First-principles data

According to r²SCAN, Ta4Rh5P5 (I-4) (at 4 GPa) (remark: doubtful) has a reciprocal of the direction-averaged inverse hole effective mass of 1.039 m₀.
According to HSEsol, SbCr2AlO6 (R3) (remark: doubtful) has a reciprocal of the direction-averaged inverse hole effective mass of 1.857 m₀.